strontium-doped ZrO2 in the polar Pca2_1 phase, Sr on 3.12% of cation sites with compensating V_O on 1.56% of O sites ((111) film at 0% biaxial strain, one quasi-random Zr31SrO63 cell, uniform polarization reversal with the polar and spacer layers swapping roles) was studied in r2SCAN meta-GGA (remark: the same calculation in r2SCAN+rVV10 missed its lab check; real films switch at far lower fields), where its E_c,int from the path's maximum slope, forward direction equals 8.7 MV/cm and its homogeneous-switching coercive field from the path's steepest slope, backward equals 7.2 MV/cm.